RuCl₄ + SiH₂Cl₂ → Ru(SiHCl₂)Cl₃ + HCl (silylation, gas phase) / ωB97X-D3(BJ) (remark: a ground state's spin is unsure) / length of the reacting Ru–Cl bond in the first reactant 2.16 Å / Mayer bond order of the reacting Ru-Cl bond in the first reactant 1.10 / Hirshfeld stockholder charge of the first reactant's ruthenium atom 0.51 e
the gas-phase ligand exchange RuCl4 + Si2H6 → RuHCl3 + SiH3SiH2Cl / ωB97X-D3(BJ) (remark: a ground state's spin is unsure) / length of the reacting Ru–Cl bond in the first reactant 2.16 Å / Mayer bond order of the reacting Ru-Cl bond in the first reactant 1.10 / Hirshfeld stockholder charge of the first reactant's ruthenium atom 0.51 e